First-principles data

Ti2Pd2Cu2InAl [P-4m2] by PET-OMat-S (machine-learned potential) => min. optical phonon freq. at Γ (imag. as negative) 40.53 1/cm
ordered La$_{3}$CuSi$_{0.5}$Ge$_{0.5}$Se$_{7}$ [P3, #143] by DFT-PBEsol (remark: without LO-TO splitting) => highest-frequency Γ mode without LO–TO splitting 427 1/cm